* orthorhombic Zn3Cu3Mg2 in Amm2: r²SCAN density of states within about 0.2 eV of the Fermi energy 0.206 states/eV per atom
* cubic EuAgMgCa in F-43m: PBEsol (remark: not the ground state) density of states within about 0.2 eV of the Fermi energy 1.359 states/eV per atom, mean Fermi speed 2.765 10⁵ m/s, spin polarization P close to the Fermi level 38.62 %, modulus of rigidity (Hill average) 14.95 GPa, Hill Young's modulus EH 38.88 GPa, elastic stiffness coefficient c11 42.80 GPa
* hexagonal SnAu4Y in P6/mmm: PBEsol density of states within about 0.2 eV of the Fermi energy 0.439 states/eV per atom, modulus of rigidity (Hill average) 16.31 GPa, Hill Young's modulus EH 46.61 GPa, elastic stiffness coefficient c11 162.3 GPa, elastic stiffness coefficient c12 136.5 GPa, elastic stiffness coefficient c13 75.06 GPa
* FeRuRhGe in F-43m: PBEsol density of states within about 0.2 eV of the Fermi energy 0.817 states/eV per atom, mean Fermi speed 2.006 10⁵ m/s, spin polarization P close to the Fermi level -72.17 %, modulus of rigidity (Hill average) 91.28 GPa, Hill Young's modulus EH 242.8 GPa, elastic stiffness coefficient c11 333.2 GPa
* rhombohedral Pt3CoCa2 in R-3m: HISS (remark: not the ground state) density of states within about 0.2 eV of the Fermi energy 0.345 states/eV per atom, spin polarization P close to the Fermi level 10.91 %, largest local magnetic moment (spin contribution) 1.978 μB
* tetragonal Al2RhRu3Ti2 in I-4m2: HSE06 density of states within about 0.2 eV of the Fermi energy 0.348 states/eV per atom
* tetragonal CuZr2Hf in P4/mmm, biaxially strained by -0.8% in the (001) plane: r²SCAN density of states within about 0.2 eV of the Fermi energy 0.712 states/eV per atom, mean Fermi speed 2.863 10⁵ m/s, strain energy Es 1.209 meV per atom, mean in-plane stress σ∥ (positive = tensile) -1.179 GPa
* hexagonal NiRu2Mo in P-6m2, external pressure of 6 GPa: PBEsol density of states within about 0.2 eV of the Fermi energy 1.274 states/eV per atom, mean Fermi speed 3.174 10⁵ m/s, isotropically averaged Drude plasma energy 6.137 eV, bare in-plane plasma frequency ωp,ab 6.394 eV, ωp ∥ c 5.588 eV, mean ρ0 × λ over crystal directions 5.566 10⁻¹⁶ Ω m²
* rhombohedral Pd3Ca2Si in R-3m: HSE06 density of states within about 0.2 eV of the Fermi energy 0.187 states/eV per atom, modulus of rigidity (Hill average) 38.05 GPa, Hill Young's modulus EH 101.0 GPa, elastic stiffness coefficient c11 162.4 GPa, elastic stiffness coefficient c12 61.33 GPa, elastic stiffness coefficient c13 60.42 GPa
* CuPt4 in I4/m: BLYP density of states within about 0.2 eV of the Fermi energy 1.265 states/eV per atom
* tetragonal PdMn2Hf3 in P4/mmm: BLYP density of states within about 0.2 eV of the Fermi energy 0.490 states/eV per atom
* W2PtPd3 in Pmm2, on the lattice of Nb2PtPd3: PBEsol density of states within about 0.2 eV of the Fermi energy 0.584 states/eV per atom, isotropically averaged Drude plasma energy 5.093 eV, mean ρ0 × λ over crystal directions 10.35 10⁻¹⁶ Ω m²
* tetragonal AlIn2Ir3 in P4/mmm: PBEsol density of states within about 0.2 eV of the Fermi energy 0.326 states/eV per atom, modulus of rigidity (Hill average) 85.52 GPa, Hill Young's modulus EH 226.3 GPa, elastic stiffness coefficient c11 350.4 GPa, elastic stiffness coefficient c12 112.0 GPa, elastic stiffness coefficient c13 179.4 GPa
* orthorhombic PtTa in Cmcm, biaxially strained by +3% in the (010) plane: HSE06 density of states within about 0.2 eV of the Fermi energy 0.461 states/eV per atom, mean Fermi speed 4.488 10⁵ m/s, strain energy Es 39.85 meV per atom, mean in-plane stress σ∥ (positive = tensile) 12.43 GPa
* rhombohedral Lu2AsBi in R-3m, biaxially strained by +1.2% in the (0001) plane: r2SCAN+SOC density of states within about 0.2 eV of the Fermi energy 0.146 states/eV per atom, strain energy Es 2.940 meV per atom, mean in-plane stress σ∥ (positive = tensile) 1.492 GPa
* SnGe3 in P3m1, -2% uniaxial strain along [11-20]: PBEsol density of states within about 0.2 eV of the Fermi energy 0.100 states/eV per atom, strain energy Es 3.092 meV per atom, axial stress under uniaxial loading (tensile positive) -1.886 GPa
* tetragonal GaIn2Zr in P4/mmm: PBEsol density of states within about 0.2 eV of the Fermi energy 0.393 states/eV per atom, mean Fermi speed 6.529 10⁵ m/s, modulus of rigidity (Hill average) 43.69 GPa, Hill Young's modulus EH 113.0 GPa, elastic stiffness coefficient c11 148.3 GPa, elastic stiffness coefficient c12 65.33 GPa
* trigonal Al2NbTi3N2 in P3m1: LDA density of states within about 0.2 eV of the Fermi energy 0.469 states/eV per atom
* orthorhombic Au5Pd in Cmmm, constrained to the NiAu5 lattice: r2SCAN+rVV10 density of states within about 0.2 eV of the Fermi energy 0.292 states/eV per atom
* trigonal Al2Sc4CN in P-3m1: mBEEF density of states within about 0.2 eV of the Fermi energy 0.411 states/eV per atom
* tetragonal Si7C in P-4m2, -2.4% biaxial strain in (110), no Poisson relaxation: PBEsol density of states within about 0.2 eV of the Fermi energy 0.070 states/eV per atom, strain energy Es 16.50 meV per atom, mean in-plane stress σ∥ (positive = tensile) -6.647 GPa
* tetragonal Al2In2La in I4/mmm: HISS density of states within about 0.2 eV of the Fermi energy 0.466 states/eV per atom
* tetragonal TaHf2C3 in I4/mmm: vdW-DF-cx density of states within about 0.2 eV of the Fermi energy 0.217 states/eV per atom
* trigonal Ir2Si3 in P-3m1: HSEsol density of states within about 0.2 eV of the Fermi energy 0.184 states/eV per atom, modulus of rigidity (Hill average) 61.39 GPa, Hill Young's modulus EH 169.8 GPa, elastic stiffness coefficient c11 315.3 GPa, elastic stiffness coefficient c12 230.6 GPa, elastic stiffness coefficient c13 186.9 GPa
* monoclinic AlGa3N2As2 in Cm, constrained to the Ga3AlN2P2 lattice: PBEsol density of states within about 0.2 eV of the Fermi energy 0.065 states/eV per atom
* orthorhombic AlTi2 in Cmcm: r²SCAN density of states within about 0.2 eV of the Fermi energy 0.891 states/eV per atom, isotropically averaged Drude plasma energy 2.859 eV, mean ρ0 × λ over crystal directions 15.30 10⁻¹⁶ Ω m²
* Sr4Zn in Pm-3m: WC (remark: doubtful) density of states within about 0.2 eV of the Fermi energy 1.022 states/eV per atom
* tetragonal NiPt2Ru3 in P4/mmm, biaxially strained by +1.5% in the (100) plane: r²SCAN density of states within about 0.2 eV of the Fermi energy 1.240 states/eV per atom, strain energy Es 9.430 meV per atom, mean in-plane stress σ∥ (positive = tensile) 7.169 GPa
* tetragonal ZrHf2Mg in P4mm: LAK density of states within about 0.2 eV of the Fermi energy 0.965 states/eV per atom, mean Fermi speed 2.641 10⁵ m/s
* tetragonal GaAl2CaSi in I4mm, constrained to the BaAl2GaSi lattice: HSE06 density of states within about 0.2 eV of the Fermi energy 0.358 states/eV per atom
* tetragonal GaCu2Rh in P4/mmm: WC density of states within about 0.2 eV of the Fermi energy 0.227 states/eV per atom, mean Fermi speed 6.641 10⁵ m/s
* rhombohedral PbVO2 in R-3m: WC density of states within about 0.2 eV of the Fermi energy 1.005 states/eV per atom, mean Fermi speed 2.043 10⁵ m/s, spin polarization P close to the Fermi level 91.31 %, largest local magnetic moment (spin contribution) 1.562 μB